Computed values

Al₃Pt₂ [P-3m1] (stoichiometric compound) was studied in PBEsol + transition-state theory with r2SCAN vibrations (remark: the same calculation in r2SCAN missed its lab check on diffusion in compounds; a lower path may exist), where its Ea of Pt net-transport diffusivity (not tracer) at 300 °C, ⊥ c equals 3.40 eV, its base-10 logarithm of the in-plane (basal) diffusion coefficient of Pt for net transport rather than tracer motion, in cm²/s, at 100 °C equals -46.6, its base-10 logarithm of the in-plane (basal) diffusion coefficient of Pt for net transport rather than tracer motion, in cm²/s, at 300 °C equals -30.5 and its base-10 logarithm of the in-plane (basal) diffusion coefficient of Pt for net transport rather than tracer motion, in cm²/s, at 400 °C equals -26.1.